DFT results

crystal & system & theory & remark & A(¹³C) principal value (smallest in magnitude) [MHz] & ¹³C hyperfine principal value A$_{2}$ (intermediate in magnitude) [MHz] & principal ¹³C hyperfine coupling constant of largest magnitude [MHz] & part of the ¹³C hyperfine constant a$_{iso}$ due to core-electron spin polarization [MHz] \\
\hline
4H-silicon carbide & Rh interstitial (Rh$_\text{i}$), 4H polytype, charge 0, spin 1/2, about C1 symmetry, nucleus: C with 4 Si at 1.81 to 2.03 Å and 1 Rh at 2.18 Å, 3.34 Å from the atom with the most spin & DFT-HSE06 & - & -0.58 & -1.95 & 9.84 & -3.98 \\
diamond (carbon) & vacancy-Mg pair (V$_\text{C}$–Mg$_\text{C}$), charge -1, spin 3/2, about C2h symmetry, nucleus: C with 4 C at 1.53 to 1.55 Å, 2.41 Å from the atom with the most spin, mean of 4 alike, the lower in isotropic coupling's size of 2 such & DFT-HSE06 & the ground state is unsure & 5.33 & 5.39 & 9.03 & -1.11 \\